Calculated properties

1. zinc-blende SiC, W-on-C substitution, charge +2, W relaxed off the site, no free-carrier scattering, 1e20 defects/cm³: r2SCAN + T-matrix and Boltzmann transport (remark: this method missed its lab check on dopants that give free carriers; the defect's scattering is probably a little low; may not be converged in the phonon mesh) relative reduction in κph (300 K) 74 %, additional thermal resistivity at 300 K 5.6 m K/kW